orthorhombic HfO2 (Pca21, no. 29), Sc_Hf-Si_Hf pair
functional: HSE06
spin magnetic moment in the 0 charge state: 1 Bohr magnetons
spin magnetic moment in the -1 charge state: 0 Bohr magnetons
spin magnetic moment in the -2 charge state: 1 Bohr magnetons
spin magnetic moment in the -3 charge state: 0 Bohr magnetons

monoclinic InGaZnO4 (P2/m, no. 10), Mg_Zn-V_Ga pair, atomically ordered alloy
functional: HSE06
spin magnetic moment in the -3 charge state: 0 Bohr magnetons

wurtzite AlN, Ga_Al-N_i pair
functional: HSE06
spin magnetic moment in the +3 charge state: 0 Bohr magnetons
spin magnetic moment in the +2 charge state: 1 Bohr magnetons
spin magnetic moment in the +1 charge state: 2 Bohr magnetons
spin magnetic moment in the 0 charge state: 1 Bohr magnetons
spin magnetic moment in the -1 charge state: 0 Bohr magnetons
spin magnetic moment in the -3 charge state: 0 Bohr magnetons

CuAu-I ordered InGaAs2 (P-4m2), Sn on In's site next to Sn on In's site, an ordered alloy
functional: HSE06
remark: Sn_In–Sn_In(+2) can rearrange into a lower defect
spin magnetic moment in the +2 charge state: 0 Bohr magnetons